First-principles data

compound, space group, theory, result
Na4Ag2ICl5, C2/m, PBEsol, average bond length from Cl to its 6 closest atoms 2.809 Å; average bond length from I to its 6 closest atoms 2.985 Å
monoclinic RbTlIn2Cl4, P2/m, PBEsol, average bond length from Cl to its 6 closest atoms 3.179 Å